Calculated properties

orthorhombic BeNiSi (No. 62) by r²SCAN => shear modulus μ 98 GPa, elastic modulus 249 GPa